Calculations on BaCaTi2O6 (P4/mmm) (-0.8% uniaxial strain along [110]) with r2SCAN yield an average transverse strain of 0.192 %.